Simulation summary

optB88-vdW//r²SCAN+rVV10 gives the reaction TiCl4 → TiCl3* + Cl* at a full inhibitor layer of bis(dimethylamino)dimethylsilane (bound by SiMe2(NMe2)2 → SiC6H17N2* + ½ H2; 1.9 per nm²) on bare Ru(0001) surface (1.57 nm² supercell) (remark: not checked against measurements; the inhibitors move aside, over an unknown barrier) a reaction energy (from the separated reactants to the adsorbed products) of -1.62 eV. r²SCAN+rVV10 predicts that the reaction HfCl4 → HfCl3* + Cl* at a full inhibitor layer of butanal (bound by butanal → C4H7O* + ½ H2; 5.9 per nm²) on bare Mo(110) surface (1.54 nm² supercell) (remark: not checked against measurements; a product has no bond to the surface, and might desorb; includes a rearrangement of the surface) has a reaction energy (from the separated reactants to the adsorbed products) of -0.85 eV.